Computed values

At the r²SCAN level, a neutral Cu interstitial in Ga2Al4N3P3 (P3m1, No. 156) (48-atom supercell) shows a largest displacement of a host atom of 0.380 Å.
At the r²SCAN level, a neutral In interstitial in MgCdIn4O8 (R3m) (28-atom cell) shows a largest displacement of a host atom of 1.590 Å.
At the HSE06 level, a neutral O vacancy (site 1 of 4) in Ag3MnP2O8 (P-1) (42-atom cell) shows a largest displacement of a host atom of 0.195 Å.
According to r²SCAN, a neutral native K interstitial in KAuCl4 (P2_1/c, No. 14) (24-atom supercell) has a largest displacement of a host atom of 1.124 Å.
According to r²SCAN, a neutral H interstitial in AgSnSb (F-43m, No. 216) (24-atom supercell) has a largest displacement of a host atom of 0.685 Å.
According to PBEsol, a neutral native Pd interstitial in Co3Pd2CuSe8 (R3m, No. 160) (28-atom supercell) has a largest displacement of a host atom of 0.240 Å.
At the r²SCAN level, a neutral native Ga interstitial in Ca3Ga2Ge2 (Immm, No. 71) (35-atom supercell) shows a largest displacement of a host atom of 1.221 Å.
According to r²SCAN, a neutral H interstitial in V3MnGa2C2 (P3m1, No. 156) (32-atom supercell) has a largest displacement of a host atom of 0.088 Å.
According to r²SCAN, a neutral He interstitial in WPt6Zn (P4/mmm, No. 123) (32-atom supercell) has a largest displacement of a host atom of 0.269 Å.
According to r²SCAN, a neutral N interstitial in MnIr2Co (P4/mmm, No. 123) (32-atom supercell) has a largest displacement of a host atom of 0.207 Å.
At the r²SCAN level, a neutral Ba vacancy in Ba2Au3Sn4Bi (P-4m2) (30-atom cell) (remark: doubtful: a reported test of magnetic order or of stability may not show what is said of it) shows a largest displacement of a host atom of 2.823 Å.
According to r²SCAN, a neutral native Mn interstitial in MnAu5Cu (P4/mmm, No. 123) (28-atom supercell) has a largest displacement of a host atom of 2.801 Å.